Calculated properties

Task: estimate the PET-MAD-S 1.6 (machine-learned potential) result for ordered In0.5Ga0.5P0.5As0.5 (P3m1).
Answer: ΔEf -0.4 eV atom⁻¹

Task: estimate the PET-OMAD-S (machine-learned potential) result for Ge11C3 (Cm).
Answer: ΔEf 0.4 eV atom⁻¹

Q: What does GGA-PBEsol give for Sb2RuFeO6 (R3)?
A: The ΔEf is -1.1 eV atom⁻¹.

Q: What does GGA-PBE give for PbCdTe2 (R-3m)?
A: The ΔEf is -0.3 eV atom⁻¹.

In experiments on InN (P63mc), the formation enthalpy is -4.8 kcal/mol, or -0.104 eV/atom (298 K).
Task: estimate the WC result for hexagonal indium mononitride.
Answer: ΔEf 0.0 eV atom⁻¹

Task: estimate the DFT-LDA result for ordered W0.5Mo0.5Te2 (Pm) (remark: doubtful: it includes the strain energy of another functional's geometry).
Answer: ΔEf -0.2 eV atom⁻¹

Q: What does r²SCAN give for ScTaO4 (P21/c)?
A: The ΔEf is -3.5 eV atom⁻¹.

Task: estimate the DFT-LDA result for AlBNAs (P-6m2).
Answer: ΔEf -0.3 eV atom⁻¹

Task: estimate the WC result for ordered ZnS0.75Te0.25 (P3m1) (remark: doubtful: it includes the strain energy of another functional's geometry).
Answer: ΔEf -0.7 eV atom⁻¹

Q: What does rev-vdW-DF2 give for ordered ZrSe0.5Te1.5 (P3m1)?
A: The ΔEf is -0.9 eV atom⁻¹.

Q: What does GGA-PBE give for Rb3AuO2 (R-3c)?
A: The ΔEf is -1.0 eV atom⁻¹.

Q: What does GGA-PBEsol give for KZnAs (P63/mmc)?
A: The ΔEf is -0.4 eV atom⁻¹.

Task: estimate the r²SCAN result for SnGe2Sb2Te6 (R3m) (remark: doubtful: it includes the strain energy of another functional's geometry).
Answer: ΔEf -0.1 eV atom⁻¹

Q: What does DFT-LDA give for ordered Ta0.5Nb0.5P (Imm2)?
A: The ΔEf is -1.1 eV atom⁻¹.

Task: estimate the MACE-MPA-0 (machine-learned potential) result for AuLiGa (F-43m).
Answer: ΔEf -0.4 eV atom⁻¹

Task: estimate the PET-MAD-S 1.6 (machine-learned potential) result for PdZnP4 (Pc).
Answer: ΔEf -0.3 eV atom⁻¹

Q: What does GGA-PBEsol give for TiRuO3 (R3c)?
A: The ΔEf is -2.1 eV atom⁻¹.

Q: What does GGA-PBE give for BeSnO2 (I-42d) (remark: doubtful: it includes the strain energy of another functional's geometry)?
A: The ΔEf is -1.6 eV atom⁻¹.

Task: estimate the GGA-PBEsol result for CuIn4 (I4/mmm).
Answer: ΔEf 0.1 eV atom⁻¹

Task: estimate the GGA-PBE result for Nd3Ni2Si3 (Cmcm).
Answer: ΔEf -0.7 eV atom⁻¹

Q: What does r²SCAN give for VAlO3 (R3c) (magnetic ordering: ferromagnetic) (remark: doubtful: it includes the strain energy of another functional's geometry)?
A: The ΔEf is -3.0 eV atom⁻¹.

Q: What does GGA-PBE give for Lu3Ni8Al (P6_3/mmc)?
A: The ΔEf is -0.5 eV atom⁻¹.

Q: What does PBE+U give for V3CoAg3O8 (P-1)?
A: The ΔEf is -1.7 eV atom⁻¹.

Task: estimate the GGA-PBE result for Rh3Pb2Te2 (R-3m) (remark: doubtful: it includes the strain energy of another functional's geometry).
Answer: ΔEf -0.1 eV atom⁻¹